Calculations on CsGaS2-mC16 with the study of doping limits (r2SCAN, against HSE06's band edges) yield a Fermi-level limit for hole doping, measured upward from the top of the valence band of 0.12 eV.

With DFT (r2SCAN), we obtain for Sc2Ti5O13 [Cmcm, no. 63] a clamped-ion permittivity ε∞ computed with the r2SCAN functional of 5.25.